Computed values

Q: What does ωB97M-V//r²SCAN+rVV10 give for the reaction [C3H7O]* + Hf(NMe2)4 → NMe2* + [C3H7O]Hf(NMe2)3 (Hf(NMe2)4 = tetrakis(dimethylamido)hafnium) at a full inhibitor layer of isopropanol (bound by iPrOH + OH* → C3H7O* + H2O; 5.0 per nm²) on amorphous HfO2 with 6.7 OH per nm² (1.19 nm² cell) (remark: not checked against measurements; from a constrained structure, not a true saddle; one patch of a glass that a learned potential made; the top may be a constrained point on the way into the layer)?
A: The ΔE‡ relative to the separated reactants is 1.54 eV.